Calculated properties

We ran r2SCAN+rVV10 on the (110) surface of ZrPtPb [F-43m] and found that its surface formation energy is 1.9 J m⁻².